Calculated properties

With DFT (r2SCAN), we obtain for ZrTi2Ni3As [Pmm2] (remark: the magnetic order is undecided) a maximum local magnetic moment of 0.61 μ_B, a saturation magnetic polarisation J_s of 0.02 T, a magnitude of the spin polarization at the Fermi level of 2 % and an energy gain of the FM state over the most stable alternative spin configuration of 4 meV per magnetic atom.
With r²SCAN+rVV10, we obtain for Ho2CrO2S4 [Immm] (remark: 4f moments left out) a maximum local magnetic moment of 3.25 μ_B, a saturation magnetic polarisation J_s of 0.00 T and an energy gain of the FM state over the most stable alternative spin configuration of -110 meV per magnetic atom.
With DFT (PBEsol), we obtain for Lu2FeCoC2 [Pmmm] a maximum local magnetic moment of 1.45 μ_B, a saturation magnetic polarisation J_s of 0.00 T, a magnitude of the spin polarization at the Fermi level of 0.00 % and an energy gain of the FM state over the most stable alternative spin configuration of -13 meV per magnetic atom.
With r²SCAN+rVV10, we obtain for Mn2HfSe4 [P4122] a maximum local magnetic moment of 4.35 μ_B, a saturation magnetic polarisation J_s of 0.00 T and an energy gain of the FM state over the most stable alternative spin configuration of -83 meV per magnetic atom.
With DFT (r2SCAN), we obtain for V2FeIr [Immm] (remark: the magnetic order is undecided) a maximum local magnetic moment of 2.78 μ_B, a saturation magnetic polarisation J_s of 0.00 T and a magnitude of the spin polarization at the Fermi level of 0.00 %.
With DFT (r2SCAN), we obtain for Mg2MnWN4 [P-1] (remark: the magnetic order is undecided) a maximum local magnetic moment of 2.13 μ_B, a saturation magnetic polarisation J_s of 0.31 T and a magnitude of the spin polarization at the Fermi level of 85 %.
With DFT (r2SCAN), we obtain for Sn4C [P-3m1] (remark: the magnetic order is undecided) a maximum local magnetic moment of 0.20 μ_B, a saturation magnetic polarisation J_s of 0.01 T and a magnitude of the spin polarization at the Fermi level of 3 %.
Calculations on Cu6CoMo4O16 [F-43m] with r²SCAN+U (remark: the magnetic order is undecided) yield a maximum local magnetic moment of 2.50 μ_B, a saturation magnetic polarisation J_s of 0.03 T and an energy gain of the FM state over the most stable alternative spin configuration of 0.0 meV per magnetic atom.
Calculations on LaRuF7 [P-1] with r²SCAN+rVV10 (remark: the magnetic order is undecided) yield a maximum local magnetic moment of 1.16 μ_B, a saturation magnetic polarisation J_s of 0.00 T and an energy gain of the FM state over the most stable alternative spin configuration of -1 meV per magnetic atom.
Calculations on Mn3Se2S [Cc] with r²SCAN+rVV10 yield a maximum local magnetic moment of 4.14 μ_B, a saturation magnetic polarisation J_s of 0.00 T and an energy gain of the FM state over the most stable alternative spin configuration of -166 meV per magnetic atom.
Calculations on Mn4NiPt3 [I4/mmm] with DFT (r2SCAN) yield a maximum local magnetic moment of 3.95 μ_B, a saturation magnetic polarisation J_s of 0.00 T, a magnitude of the spin polarization at the Fermi level of 0.00 % and an energy gain of the FM state over the most stable alternative spin configuration of -142 meV per magnetic atom.
With DFT (r2SCAN), we obtain for Ti3Fe3GaGe2 [P-62m] a maximum local magnetic moment of 2.34 μ_B, a saturation magnetic polarisation J_s of 0.00 T, a magnitude of the spin polarization at the Fermi level of 0.00 % and an energy gain of the FM state over the most stable alternative spin configuration of -86 meV per magnetic atom.